DFT results

| compound | system | functional | remark | standard Gibbs energy difference (products − reactants) at 25 °C [kJ/mol] |
|---|---|---|---|---|
| aqueous conversion of [Sc(HO2)3(H2O)3] (distorted dodecahedral, singlet, ligand bound by 3 O and 2 OH, protonated at O and coordinated O ×2) to [Sc(HO2)3(H2O)2] (pentagonal bipyramidal, singlet, ligand bound by 3 O and 2 OH, protonated at O and coordinated O ×2) | balanced by liquid water; ligand, in any protonation state: peroxide | PBE0-D3(BJ)/SMD//B3LYP-D4 with no outer waters | not checked against measurements | -8.0 |
| aqueous conversion of [Hf(C2H3O2)(OH)(H2O)4]²⁺ (pentagonal bipyramidal, singlet, ligand bound by 2 carboxyl O) to [Hf(C2H3O2)(OH)(H2O)5]²⁺ (pentagonal bipyramidal, singlet, ligand bound by 1 carboxyl O) | balanced by liquid water; ligand, in any protonation state: acetate | PBE0-D3(BJ)/SMD//B3LYP-D4 with no outer waters | not checked against measurements | 14.1 |
| aqueous conversion of [Cu(C4H13N3)(H2O)2]²⁺ (square pyramidal, doublet, ligand bound by 3 amine N) to [Cu(C4H13N3)(H2O)]²⁺ (square planar, doublet, ligand bound by 3 amine N) | balanced by liquid water; ligand, in any protonation state: diethylenetriamine | LC-ωPBE-D3(BJ)/SMD//B3LYP-D4 with no outer waters | not checked against measurements | 6.8 |
| the aqueous conversion of [Bi(NH3)(H2O)7]³⁺ (dodecahedral, singlet) to [Bi(NH3)(H2O)6]³⁺ (pentagonal bipyramidal, singlet) | balanced by liquid water | LC-ωPBE-D3(BJ)/SMD//B3LYP-D4 with no outer waters | not checked against measurements | 2.4 |
| aqueous reaction taking the octahedral singlet complex [In(OH)₃(H₂O)₃] to the trigonal bipyramidal singlet complex [In(OH)₃(H₂O)₂] | reaction balanced with liquid water | r2SCAN-D4/SMD//B3LYP-D4 with no outer waters | not checked against measurements | 0.3 |
| the aqueous conversion of [Ga(HP2O7)(OH)(H2O)3]⁻ (octahedral, singlet, ligand bound by 2 phosphoryl O, protonated at phosphoryl O) to [Ga(HP2O7)(OH)(H2O)2]⁻ (trigonal bipyramidal, singlet, ligand bound by 2 phosphoryl O, protonated at phosphoryl O) | balanced by liquid water; ligand, in any protonation state: pyrophosphate | PBE0-D3(BJ)/SMD//B3LYP-D4 with no outer waters | not checked against measurements | 2.5 |
| aqueous conversion of [La(HO2)3(H2O)3] (roughly tricapped trigonal prismatic, singlet, ligand bound by 3 O and 3 OH, protonated at coordinated O ×3) to [La(HO2)3(H2O)3] (dodecahedral, singlet, ligand bound by 3 O and 2 OH, protonated at O and coordinated O ×2) | ligand, in any protonation state: peroxide | r2SCAN-D4/SMD//B3LYP-D4 with no outer waters | not checked against measurements | 18.7 |
| the aqueous conversion of [WO2(C4H4O6)(OH)]⁻ (distorted octahedral, singlet, ligand bound by 1 alcohol O and 2 carboxyl O, protonated at alcohol O and carboxyl O) to [WO(C4H3O6)(OH)2]⁻ (octahedral, singlet, ligand bound by 2 alcohol O and 1 carboxyl O, protonated at carboxyl O) | balanced by liquid water; ligand, in any protonation state: L-tartrate | r2SCAN-D4/SMD//B3LYP-D4 with no outer waters | not checked against measurements | -2.4 |
| the aqueous conversion of [Zn(C6H5O3)(H2O)4]⁺ (octahedral, singlet, ligand bound by 1 carbonyl O and 1 phenolic O) to [Zn(C6H5O3)(H2O)3]⁺ (trigonal bipyramidal, singlet, ligand bound by 1 carbonyl O and 1 phenolic O) | balanced by liquid water; ligand, in any protonation state: maltolate | LC-ωPBE-D3(BJ)/SMD//B3LYP-D4 with no outer waters | not checked against measurements | -4.2 |
| aqueous conversion of [Pb(C4H4O6)(H2O)] (distorted seesaw, singlet, ligand bound by 1 alcohol OH and 2 carboxyl O, protonated at alcohol O and coordinated alcohol O) to [Pb(C4H4O6)(H2O)2] (square pyramidal, singlet, ligand bound by 1 alcohol OH and 2 carboxyl O, protonated at alcohol O and coordinated alcohol O) | balanced by liquid water; ligand, in any protonation state: L-tartrate | ωB97M-V/SMD//B3LYP-D4 with no outer waters | not checked against measurements | 11.8 |
| aqueous conversion of [MoOF3(H2O)2] (distorted octahedral, doublet) to [MoOF3(H2O)] (square pyramidal, doublet) | reaction balanced with liquid water | LC-ωPBE-D3(BJ)/SMD//B3LYP-D4 with no outer waters | not checked against measurements | 8.2 |
| aqueous conversion of [Ce(C5H7O2)(OH)(H2O)5]⁺ (dodecahedral, doublet, ligand bound by 2 carbonyl O) to [Ce(C5H7O2)(OH)(H2O)3]⁺ (octahedral, doublet, ligand bound by 2 carbonyl O) | balanced by liquid water; ligand, in any protonation state: acetylacetonate | r2SCAN-D4/SMD//B3LYP-D4 with no outer waters | not checked against measurements; Ce's f orbital was held fixed, which can move it by several kJ/mol | 2.4 |
| the aqueous conversion of [Co(C2H3N3)(OH)(H2O)4]²⁺ (octahedral, singlet, ligand bound by 1 ring N, protonated at ring N) to [Co(C2H3N3)(OH)(H2O)4]²⁺ (octahedral, quintet, ligand bound by 1 ring N, protonated at ring N) | ligand, in any protonation state: 1,2,4-triazole | PBE0-D3(BJ)/SMD//B3LYP-D4 with no outer waters | not checked against measurements | -9.8 |
| aqueous conversion of [Fe(C2H5NO2)(OH)(H2O)4]²⁺ (octahedral, sextet, ligand bound by 1 carboxyl O, protonated at amine N) to [Fe(C2H5NO2)(OH)(H2O)3]²⁺ (octahedral, sextet, ligand bound by 2 carboxyl O, protonated at amine N) | balanced by liquid water; ligand, in any protonation state: glycinate | PBE0-D3(BJ)/SMD//B3LYP-D4 with no outer waters | not checked against measurements | 14.1 |
| aqueous conversion of [HfCl4(H2O)2] (octahedral, singlet) to [HfCl4(H2O)3] (pentagonal bipyramidal, singlet) | reaction balanced with liquid water | PBE0-D3(BJ)/SMD//B3LYP-D4 with no outer waters | not checked against measurements | 20.6 |
| aqueous conversion of [Fe(C2H5O7P2)(OH)(H2O)3]⁻ (octahedral, sextet, ligand bound by 2 phosphoryl O, protonated at alcohol O and phosphoryl O) to [Fe(C2H6O7P2)(OH)2(H2O)2]⁻ (octahedral, sextet, ligand bound by 2 phosphoryl O, protonated at alcohol O and phosphoryl O ×2) | balanced by liquid water; ligand, in any protonation state: 1-hydroxyethane-1,1-diphosphonate | r2SCAN-D4/SMD//B3LYP-D4 with no outer waters | not checked against measurements | 21.2 |
| aqueous conversion of [CoCl2(OH)(H2O)3] (octahedral, singlet) to [CoCl2(OH)(H2O)2] (trigonal bipyramidal, quintet) | reaction balanced with liquid water | PBE0-D3(BJ)/SMD//B3LYP-D4 with no outer waters | not checked against measurements; a closed shell was kept, though an open one is lower | -52.4 |
| aqueous conversion of [Ce(C2H4NO2)(H2O)7]²⁺ (capped square antiprismatic, doublet, ligand bound by 2 carboxyl O) to [Ce(C2H4NO2)(H2O)7]²⁺ (square antiprismatic, doublet, ligand bound by 1 carboxyl O) | ligand, in any protonation state: glycinate | ωB97M-V/SMD//B3LYP-D4 with 12 explicit outer waters and a learned potential's vibrations | not checked against measurements; unsure by about 10 kJ/mol | 22.0 |
| aqueous conversion of [Ba(H3SiO4)(H2O)7]⁺ (dodecahedral, singlet, ligand bound by 1 OH, protonated at O ×2 and coordinated O) to [Ba(H3SiO4)(H2O)8]⁺ (tricapped trigonal prismatic, singlet, ligand bound by 1 OH, protonated at O ×2 and coordinated O) | balanced by liquid water; ligand, in any protonation state: silicate | ωB97M-V/SMD//B3LYP-D4 with 12 explicit outer waters and a learned potential's vibrations | not checked against measurements; unsure by about 10 kJ/mol | 9.0 |
| aqueous conversion of [Hg(C2H8N2)(H2O)4]²⁺ (octahedral, singlet, ligand bound by 2 amine N) to [Hg(C2H9N2)(OH)(H2O)]²⁺ (T-shaped, singlet, ligand bound by 1 amine N, protonated at amine N) | balanced by liquid water; ligand, in any protonation state: ethylenediamine | ωB97M-V/SMD//B3LYP-D4 with 12 explicit outer waters and a learned potential's vibrations | not checked against measurements; unsure by about 10 kJ/mol | 6.0 |
| aqueous conversion of [Co(H3SiO4)(H2O)5]⁺ (octahedral, quartet, ligand bound by 1 O, protonated at O ×3) to [Co(H3SiO4)(H2O)4]⁺ (trigonal bipyramidal, quartet, ligand bound by 1 O, protonated at O ×3) | balanced by liquid water; ligand, in any protonation state: silicate | PBE0-D3(BJ)/SMD//B3LYP-D4 with no outer waters | not checked against measurements | 12.0 |
| aqueous conversion of [Ti(H3SiO4)(OH)3(H2O)2] (distorted octahedral, singlet, ligand bound by 1 O, protonated at O ×3) to [Ti(H3SiO4)(OH)3] (tetrahedral, singlet, ligand bound by 1 O, protonated at O ×3) | balanced by liquid water; ligand, in any protonation state: silicate | PBE0-D3(BJ)/SMD//B3LYP-D4 with no outer waters | not checked against measurements | -12.8 |
| aqueous conversion of [Ca(C2H4O7P2)(H2O)4]²⁻ (octahedral, singlet, ligand bound by 2 phosphoryl O, protonated at alcohol O) to [Ca(C2H4O7P2)(H2O)5]²⁻ (capped octahedral, singlet, ligand bound by 2 phosphoryl O, protonated at alcohol O) | balanced by liquid water; ligand, in any protonation state: 1-hydroxyethane-1,1-diphosphonate | ωB97M-V/SMD//B3LYP-D4 with 12 explicit outer waters and a learned potential's vibrations | not checked against measurements; unsure by about 10 kJ/mol | 17.0 |
| the aqueous conversion of [Ce(H3SiO4)(H2O)7]²⁺ (dodecahedral, doublet, ligand bound by 1 O, protonated at O ×3) to [Ce(H3SiO4)(H2O)8]²⁺ (capped square antiprismatic, doublet, ligand bound by 1 O, protonated at O ×3) | balanced by liquid water; ligand, in any protonation state: silicate | ωB97M-V/SMD//B3LYP-D4 with no outer waters | not checked against measurements | 13.8 |
| aqueous conversion of [La(C2H6O7P2)(H2O)6]⁺ (square antiprismatic, singlet, ligand bound by 2 phosphoryl O, protonated at alcohol O and phosphoryl O ×2) to [La(C2H6O7P2)(H2O)7]⁺ (capped square antiprismatic, singlet, ligand bound by 2 phosphoryl O, protonated at alcohol O and phosphoryl O ×2) | balanced by liquid water; ligand, in any protonation state: 1-hydroxyethane-1,1-diphosphonate | r2SCAN-D4/SMD//B3LYP-D4 with no outer waters | not checked against measurements | -1.4 |
| aqueous conversion of [Ca(C6H5O7)(H2O)5]⁻ (dodecahedral, singlet, ligand bound by 1 alcohol OH and 2 carboxyl O, protonated at coordinated alcohol O) to [Ca(C6H5O7)(H2O)4]⁻ (capped octahedral, singlet, ligand bound by 1 alcohol OH and 2 carboxyl O, protonated at coordinated alcohol O) | balanced by liquid water; ligand, in any protonation state: citrate | r2SCAN-D4/SMD//B3LYP-D4 with no outer waters | not checked against measurements | -0.3 |
| the aqueous conversion of [Ru(C2H3O2)(H2O)5]⁺ (octahedral, singlet, ligand bound by 1 carboxyl O) to [Ru(C2H3O2)(H2O)4]⁺ (octahedral, singlet, ligand bound by 2 carboxyl O) | balanced by liquid water; ligand, in any protonation state: acetate | LC-ωPBE-D3(BJ)/SMD//B3LYP-D4 with no outer waters | not checked against measurements | 13.7 |
| aqueous conversion of [Sb(C2H6O7P2)(OH)(H2O)] (seesaw, singlet, ligand bound by 2 phosphoryl O, protonated at alcohol O and phosphoryl O ×2) to [Sb(C2H5O7P2)(H2O)2] (square pyramidal, singlet, ligand bound by 1 alcohol O and 2 phosphoryl O, protonated at phosphoryl O ×2) | balanced by liquid water; ligand, in any protonation state: 1-hydroxyethane-1,1-diphosphonate | r2SCAN-D4/SMD//B3LYP-D4 with no outer waters | not checked against measurements | 9.8 |
| aqueous conversion of [Hf(C6H5O7)(OH)3]²⁻ (octahedral, singlet, ligand bound by 1 alcohol OH and 2 carboxyl O, protonated at coordinated alcohol O) to [Hf(C6H5O7)(OH)3]²⁻ (octahedral, singlet, ligand bound by 1 alcohol O and 2 carboxyl O, protonated at carboxyl O) | ligand, in any protonation state: citrate | ωB97M-V/SMD//B3LYP-D4 with 12 explicit outer waters and a learned potential's vibrations | not checked against measurements; unsure by about 10 kJ/mol | 9.0 |
| aqueous conversion of [In(C7H3NO4)(H2O)4]⁺ (pentagonal bipyramidal, singlet, ligand bound by 2 carboxyl O and 1 ring N) to [In(C7H3NO4)(H2O)3]⁺ (octahedral, singlet, ligand bound by 2 carboxyl O and 1 ring N) | balanced by liquid water; ligand, in any protonation state: dipicolinate | ωB97M-V/SMD//B3LYP-D4 with no outer waters | not checked against measurements | 12.3 |
| aqueous conversion of [In(C7H5O2)(H2O)5]²⁺ (octahedral, singlet, ligand bound by 1 carboxyl O) to [In(C7H5O2)(H2O)4]²⁺ (octahedral, singlet, ligand bound by 2 carboxyl O) | balanced by liquid water; ligand, in any protonation state: benzoate | LC-ωPBE-D3(BJ)/SMD//B3LYP-D4 with no outer waters | not checked against measurements | 12.8 |
| octahedral-to-trigonal-bipyramidal coordination change from singlet [GaF(OH)(H₂O)₄]⁺ to singlet [GaF(OH)(H₂O)₃]⁺ in water | reaction balanced with liquid water | PBE0-D3(BJ)/SMD//B3LYP-D4 with no outer waters | not checked against measurements | 7.5 |